Calculated properties

At the r2SCAN+rVV10 level, Co3NiAl4 (#123) shows a density of states within about 0.4 eV of the Fermi energy of 0.361 states/eV per atom, a spin polarization around the Fermi energy of 25.90 % and a largest atomic spin magnetic moment of 0.628 Bohr magnetons. At the HSE06 level, the (10-10) surface plane of Ca6Sn2O (#164) (11.9 Å thick film) shows a theoretical band-gap energy of 0.57 eV.